Within DFT-r2SCAN, a neutral Al vacancy (next to 6 Ni) in HfNiAuAl (space group P-3m1) (32-atom cell, from the pure elements) is found to have a formation energy E_f of 3.57 eV.

A neutral Sn antisite on the Pb site (SnPb) (site 1 of 4) in lead tin sulfide Pb5Sn3S8 (space group Pmm2, #25) (32-site supercell, all Δμ = 0 relative to the elemental phases) was studied in DFT-PBEsol, where its formation energy E_f equals 0.19 eV.

Within DFT-HSE06, the neutral O interstitial (O_i) in tantalum gallium carbide Ta10Ga6C (space group P-31m, #162) (34-site supercell, all Δμ = 0 relative to the elemental phases) (remark: doubtful: it includes the strain energy of another functional's geometry) is found to have a formation energy E_f of -2.93 eV.

The neutral Si vacancy (VSi) (site 2 of 2) in barium zinc silicide Ba2ZnSi3 (space group Fmmm, #69) (24-site supercell, all Δμ = 0 relative to the elemental phases) was studied in DFT-PBEsol, where its formation energy E_f equals 2.03 eV.

Within r²SCAN-L, the neutral P vacancy (VP) in LaIrSiP (space group P4/nmm, #129) (32-site supercell, all Δμ = 0 relative to the elemental phases) (remark: doubtful: it includes the strain energy of another functional's geometry) is found to have a formation energy E_f of 1.94 eV.

The neutral Ir vacancy (VIr) in Y-Ti-Ir-Al compound YTiIr2Al (space group I-4m2, #119) (25-site supercell, all Δμ = 0 relative to the elemental phases) was studied in DFT-PBEsol, where its formation energy E_f equals 2.91 eV.

Within r²SCAN+SOC, the neutral Hf vacancy (VHf) (12-fold site) in Hf-Cu-Ga compound Hf3Cu6Ga5 (space group C2/m, #12) (28-site supercell, all Δμ = 0 relative to the elemental phases) (remark: doubtful: it includes the strain energy of another functional's geometry) is found to have a formation energy E_f of 2.88 eV.

Within DFT-PBEsol, a neutral native Fe interstitial (Fe_i) in thorium iron silicide ThFe2Si2 (space group I4/mmm, #139) (25-site supercell, all Δμ = 0 relative to the elemental phases) is found to have a formation energy E_f of 2.13 eV.

Within DFT-HSE06, a neutral Zr-on-Hf antisite in Hf3Zr3IrSb2 (space group P31m) (27-atom cell, from the pure elements) (remark: doubtful: it includes the strain energy of another functional's geometry) is found to have a formation energy E_f of -0.07 eV.

The neutral Se vacancy (VSe) (site 1 of 2) in Zn4Se3Te (space group Pmm2, #25) (32-site supercell, all Δμ = 0 relative to the elemental phases) was studied in rVV10, where its formation energy E_f equals 2.18 eV.

Within MS1, the neutral Si vacancy (VSi) in magnesium lanthanum silicide Mg2LaSi2 (space group P4/mmm, #123) (40-site supercell, all Δμ = 0 relative to the elemental phases) (remark: doubtful: it includes the strain energy of another functional's geometry) is found to have a formation energy E_f of 1.19 eV.

The neutral Zr vacancy (VZr) in ZrS2I2 (space group C2/m, #12) (30-site supercell, all Δμ = 0 relative to the elemental phases) was studied in DFT-r2SCAN (remark: doubtful: it includes the strain energy of another functional's geometry), where its formation energy E_f equals 7.37 eV.

Within r²SCAN+SOC, the neutral Zn vacancy (VZn) (site 2 of 4) in Sr-Ca-Zn compound SrCa3Zn8 (space group P3m1, #156) (36-site supercell, all Δμ = 0 relative to the elemental phases) (remark: doubtful: it includes the strain energy of another functional's geometry) is found to have a formation energy E_f of 1.50 eV.

The neutral H interstitial (H_i) in Sr-Pt-Sn compound Sr2Pt3Sn (space group R-3m, #166) (24-site supercell, all Δμ = 0 relative to the elemental phases) was studied in MS0 (remark: doubtful: it includes the strain energy of another functional's geometry), where its formation energy E_f equals -0.10 eV.

Within DFT-PBEsol, the neutral In vacancy (VIn) (site 2 of 2) in thallium indium iodide TlIn4I5 (space group Immm, #71) (30-site supercell, all Δμ = 0 relative to the elemental phases) is found to have a formation energy E_f of 0.43 eV.

Within DFT-HSE06, the neutral Si vacancy (VSi) (site 2 of 3) in Mg3GeSi4N8 (space group C2, #5) (32-site supercell, all Δμ = 0 relative to the elemental phases) (remark: doubtful: it includes the strain energy of another functional's geometry) is found to have a formation energy E_f of 4.72 eV.

The neutral Rh vacancy (VRh) in Ti-Rh compound Ti5Rh3 (space group P63/mcm, #193) (supercell size: 32 atoms, chemical potential limit: Ti-rich) was studied in DFT-HSE06 (remark: doubtful: it includes the strain energy of another functional's geometry), where its formation energy E_f equals 1.45 eV.

A neutral Ga antisite on the Al site (GaAl) (site 1 of 3) in indium gallium aluminum nitride In2Ga2Al3N7 (space group Cm, #8) (28-site supercell, all Δμ = 0 relative to the elemental phases) was studied in PET-OMat-S (machine-learned potential), where its formation energy E_f equals 1.93 eV.

Within r²SCAN+D3(BJ), a neutral P antisite on the Ga site (PGa) (site 3 of 3) in Ga3Al5N7P (space group P3m1, #156) (48-site supercell, all Δμ = 0 relative to the elemental phases) is found to have a formation energy E_f of 3.63 eV.

A neutral Rh antisite on the Hf site (RhHf) in Y-Hf-Rh compound YHf2Rh3 (space group P4/mmm, #123) (24-site supercell, all Δμ = 0 relative to the elemental phases) was studied in DFT-PBEsol, where its formation energy E_f equals 1.62 eV.

A neutral Mg antisite on the Ba site (MgBa) in Ba-Mg-Ag compound Ba2MgAg7 (space group P-4m2, #115) (30-site supercell, all Δμ = 0 relative to the elemental phases) was studied in DFT-HSE06 (remark: doubtful: it includes the strain energy of another functional's geometry), where its formation energy E_f equals 1.51 eV.

A neutral Sc antisite on the Br site (ScBr) in a sheet of scandium oxybromide (ScOBr) (24-site supercell, all Δμ = 0 relative to the elemental phases) was studied in SevenNet-0 (machine-learned potential), where its formation energy E_f equals 5.07 eV.

Within optB86b-vdW, the neutral Ce vacancy (VCe) (17-fold site) in cerium iron boride Ce5Fe2B6 (space group R-3m, #166) (52-site supercell, all Δμ = 0 relative to the elemental phases) (remark: doubtful: it includes the strain energy of another functional's geometry) is found to have a formation energy E_f of 2.18 eV.

Within DFT-PBEsol, a neutral Al antisite on the Zn site (AlZn) in Mg-Zn-Al compound Mg5Zn4Al4 (space group P-1, #2) (26-site supercell, all Δμ = 0 relative to the elemental phases) is found to have a formation energy E_f of 0.38 eV.